Task: estimate the DFT (PBEsol) result for EuRhSi₃ in No. 107.
Answer: bulk resistivity at room temperature 25 μΩ-cm

Q: What does DFT (r2SCAN) give for La₂IrPt₃Al₄ in No. 115?
A: The bulk resistivity at room temperature is 52 μΩ-cm.

Task: estimate the DFT (r2SCAN) result for YB₁₂ in No. 225.
Answer: bulk resistivity at room temperature 9 μΩ-cm

Task: estimate the DFT (r2SCAN) result for YNiSi₃ in No. 65.
Answer: bulk resistivity at room temperature 29 μΩ-cm

Task: estimate the DFT (r2SCAN) result for BaNb₇O₉ in No. 123.
Answer: bulk resistivity at room temperature 36 μΩ-cm

Q: What does DFT (r2SCAN) give for Hf₂ZrN₂ in No. 166?
A: The bulk resistivity at room temperature is 33 μΩ-cm.

Task: estimate the DFT (r2SCAN) result for La₂Ru₃RhGe₄ in No. 115.
Answer: bulk resistivity at room temperature 25 μΩ-cm

Task: estimate the DFT (r2SCAN) result for beta1-NiZn in P4/mmm.
Answer: bulk resistivity at room temperature 4 μΩ-cm

Task: estimate the DFT (r2SCAN) result for Sr₃Ta₄O₁₂ in No. 204.
Answer: bulk resistivity at room temperature 14 μΩ-cm

Task: estimate the PBEsol + SOC result for Mg₂AgAu₄Zn in No. 123.
Answer: bulk resistivity at room temperature 7 μΩ-cm

Q: What does DFT (r2SCAN) give for B20 TcSi?
A: The bulk resistivity at room temperature is 67 μΩ-cm.

Task: estimate the DFT (PBEsol) result for CuAl2-type Fe₂B.
Answer: bulk resistivity at room temperature 17 μΩ-cm
When it is measured, the resistivity is 38 μΩ cm (293 K).

Q: What does DFT (r2SCAN) give for Sc₂Ru₁₂P₇ in No. 174?
A: The bulk resistivity at room temperature is 100 μΩ-cm.

Q: What does DFT (r2SCAN) give for W?
A: The bulk resistivity at room temperature is 5 μΩ-cm.
In the lab, it shows a resistivity of 5.65 μΩ cm (bulk).

Task: estimate the DFT (r2SCAN) result for La₄SiSe₂S in No. 10.
Answer: bulk resistivity at room temperature 26 μΩ-cm

Task: estimate the DFT (r2SCAN) result for LaRuSi₃ in No. 107.
Answer: bulk resistivity at room temperature 27 μΩ-cm

Q: What does DFT (r2SCAN) give for BaLa2Te3 in P-3m1?
A: The bulk resistivity at room temperature is 57 μΩ-cm.

Task: estimate the DFT (r2SCAN) result for CrB-type HfPt.
Answer: bulk resistivity at room temperature 19 μΩ-cm

Task: estimate the PBEsol + SOC result for A15 Mo₃Sn in No. 223.
Answer: bulk resistivity at room temperature 18 μΩ-cm

Q: What does DFT (r2SCAN) give for Zr₅CN₄ in No. 166?
A: The bulk resistivity at room temperature is 17 μΩ-cm.

Q: What does PBEsol + SOC give for Sc₆Te₂S in No. 12?
A: The bulk resistivity at room temperature is 71 μΩ-cm.

Task: estimate the DFT (r2SCAN) result for BaCaMg₁₇ in No. 160.
Answer: bulk resistivity at room temperature 26 μΩ-cm

Task: estimate the DFT (r2SCAN) result for Ti₂Ag in No. 139.
Answer: bulk resistivity at room temperature 22 μΩ-cm

Task: estimate the DFT (r2SCAN) result for Sr₂Rh₄ZnAs₃ in No. 115.
Answer: bulk resistivity at room temperature 52 μΩ-cm